Simulation summary

2H-MoSe₂, point defect Gd_Mo | DD-RSH-CAM | d_min(Gd–Se), q = 0 2.73 angstrom | off-center displacement of Gd (charge state 0) 0.00 angstrom | d_min(Gd–Se), q = -1 2.73 angstrom | off-center displacement of Gd (charge state -1) 0.02 angstrom | d_min(Gd–Se), q = -2 2.72 angstrom | off-center displacement of Gd (charge state -2) 0.03 angstrom